RPBE//rev-vdW-DF2 predicts that the reaction Al(C2H5)2(Cp)* → Al(C2H5)2* + (Cp)* on Al-terminated D023-ZrAl3(110) (remark: a reactant or product has no intact minimum; the reactant is unbound in this method, so this means little) has a forward barrier Ea,fwd, referenced to the adsorbed reactant of 0.22 eV. PBEsol on HSE06 geometries predicts that Pt on Si's site in 4H-SiC in P63mc (4H polytype, charge -1, spin 3/2, on the hexagonal site of Si, about C3v symmetry) has a total spin-up minus spin-down population of the C atoms of 1.58 electrons, a total spin-up minus spin-down population of the Pt atoms of 0.91 electrons and a total spin-up minus spin-down population of the Si atoms of 0.51 electrons. r²SCAN ΔSCF on r²SCAN+rVV10 geometries predicts that an O atom (in C12H14O3Y; bonded to O and C; one of 2 alike) of the adsorbed product of the step O-Y(MeCp)2* + O3 → O-Y(MeCp)(MeCpO3)* (earlier: Y(MeCp)3 binds at O-H and loses MeCp as MeCpH) on silanol-terminated SiO2 (α-cristobalite, (101) face) with 4.9 single ≡Si–OH sites per nm² (adsorbed at an areal density of 0.61/nm²) (remark: not checked against measurements; the product may have lower forms; less sure, as electrons probably drifted into a level that the hole pulls down) has an O 1s binding energy shift relative to O bonded to O in gas-phase O3 of -3.05 eV and a final-state relaxation contribution to the O 1s chemical shift referenced to O bonded to O in the free O3 molecule of -1.89 eV. r²SCAN+rVV10 gives the band of the bend of OH bonded to two Al (mixed with the Al-O stretch of OH bonded to two Al; the 3rd highest in wavenumber of 3 such; one mode per cell) at the reacting site after the step Ru(chd)(CO)3 → Ru(chd)(CO)2* + CO (chd = 1,3-cyclohexadiene) on hydroxylated (0001) surface of α-Al2O3 at a bridging OH coverage of 15.3 nm⁻² (simulation cell of 1.4 nm²) (remark: such values missed their lab check in r2SCAN+rVV10; the product may have lower forms; less sure, as it couples to atoms that were held) a harmonic frequency of 662 cm⁻¹. rev-vdW-DF2 gives adsorbed cyclo[C(CH3)(SiH2)CHCHCHCH] → adsorbed methylcyclopentadienyl + adsorbed SiH2 on HfSi(210), Si-terminated, axes b < c < a a breaking C-Si bond distance at the TS of 2.94 Å, an abs(ν_imag) at the TS, rigid slab of 32 cm⁻¹, a net Bader charge on the adsorbate in the activated complex of -0.81 e and a zero-point energy correction to the forward activation energy of -0.01 eV. r²SCAN on HSE06 geometries predicts that the Tc_Ti defect in rutile titanium dioxide (net charge -2, electron spin 3/2, roughly Cs local symmetry) (remark: this charge is never the stable one) has a total spin-up minus spin-down population of the O atoms of 0.37 electrons, a total spin-up minus spin-down population of the Tc atoms of 1.68 electrons and a total spin-up minus spin-down population of the Ti atoms of 0.96 electrons. HSE06 gives C_O–Zr_Hf in monoclinic hafnium oxide (charge -1, spin 1/2, on the O site with 4 Hf at a mean 2.20 Å, about C1 symmetry, nucleus: Hf with 6 O at 2.04 to 2.27 Å and 1 C at 2.27 Å, 2.27 Å from the atom with the most spin) (remark: this charge is never the stable one) a local spin population from Voronoi analysis of 0.085 electrons, a spin-up minus spin-down s occupation in the atom's PAW sphere of 0.003 electrons, a net p-electron spin within the atom's projector augmented-wave sphere of 0.009 electrons and a d-orbital spin population in the atom's PAW sphere of 0.067 electrons. LDA gives a perovskite (CaTiO3)_8 cell with Bi occupying 1 and Na occupying 1 of the Ca positions (most stable configuration found, stress-free, Pm symmetry, pseudocubic setting (a ≤ b ≤ c)) (remark: not checked against measurements; the perovskite cell's tilts and polarity may come from its cation order; includes local shifts around the defects) a mean polar off-centring of titanium along the a axis of 0.000 Å, an average polar displacement of Ti along b of 0.011 Å and a mean polar displacement Δ_Ti along c of 0.042 Å. rev-vdW-DF2 predicts that Al(CH3)2Cl* dissociation to Al(CH3)2* and Cl* on the Al/Rh-terminated RhAl(110) surface at a preadsorbed CH3 coverage of 7.9 nm⁻² (A = 1.01 nm²) (remark: the saddle has no imaginary mode on a rigid slab; the layer rearranges into a higher form than its reference, and a lower one may exist) has a breaking Al-Cl bond distance at the TS of 2.84 Å, a net Bader charge on the adsorbate in the activated complex of -0.15 e and a zero-point energy correction to the forward activation energy of 0.02 eV. DD-RSH-CAM gives Ir on Ga's site in Ga3AlP4 in P-43m (an ordered alloy) (remark: spin-orbit coupling matters here, and is left out; less sure for a partly filled d or f shell; a charge may not be stable; a lower state may be missing) a (2+/+) double donor level above the valence band of 0.25 eV and a (2+/+) double donor level below the conduction band of 2.13 eV. RPBE on rescaled rev-vdW-DF2 geometries predicts that interstitial fluorine just below the tungsten (100) surface (F coverage of 1.2 atoms/nm², most favorable site 2.15 to 4.3 Å beneath the surface) (remark: the same calculation in rev-vdW-DF2 missed its lab check on pure metals) has a reaction energy for HF(g) → F(absorbed) + ½ H2(g) (negative if exothermic) of 5.95 eV and an energy relative to the adsorbed state F* of 7.56 eV. HSE06 predicts that interstitial F in bixbyite In2O3 in Ia-3 (net spin 1 μB at charge 0 and 0 μB at charge -1) has a mass-weighted displacement ΔQ between charge states 0 and -1 of 5.68 amu^½ Å and a max. atomic displacement, 0/-1 of 0.69 Å. rev-vdW-DF2 predicts that the band of the antisymmetric deformation of CH3 bonded to N (the higher in wavenumber of 2 such; 2 modes per cell) at the reacting site after the step SiMe3(NMe2) → SiMe3* + NMe2* on pristine GaN(10-10) (simulation cell of 1.0 nm²) (remark: not checked against measurements; the product may have lower forms) has an out-of-plane IR intensity per cell of 0.4 km/mol. rev-vdW-DF2 predicts that an ordered monolayer of the thiol C6HF5S (R-SH → RS* + ½ H2, R = pentafluorophenyl) on bare Ta(110) surface (3.72 molecules per square nanometre, with 2 in the computational cell) (remark: not checked against measurements; a packing with broken molecules is lower, so the layer may not last) has a reaction energy per molecule relative to the uncoated surface and gas-phase molecules (negative = favorable) of -2.95 eV and a monolayer formation energy per unit area from the uncoated surface and the gas (negative if favourable) of -11.0 eV/nm². rev-vdW-DF2 gives the decomposition of MoOBr2* into MoOBr* and Br* over the Mo/Si-terminated (110) facet of MoSi2 in its tetragonal phase a breaking Mo-Br bond distance at the TS of 4.72 Å, an abs(ν_imag) at the TS, rigid slab of 48 cm⁻¹, a net Bader charge on the adsorbate in the activated complex of -1.25 e and a zero-point energy correction to the forward activation energy of -0.02 eV. RPBE//rev-vdW-DF2 gives the net reaction CoH(PF3)4 + 1/4 HCHO → Co + 4 PF3 + 1/4 CH4 + 1/4 H2O (solid Co, all other species gaseous) (remark: this method missed its lab check, putting depositions too far uphill) a ΔEel for the reaction of 0.84 eV, a Gibbs free energy of reaction at 200 °C and 1 bar partial pressure of each gas of -1.85 eV, a Gibbs free energy of reaction at 300 °C and 1 bar partial pressure of each gas of -2.37 eV and a Gibbs free energy of reaction at 400 °C and 1 bar partial pressure of each gas of -2.88 eV.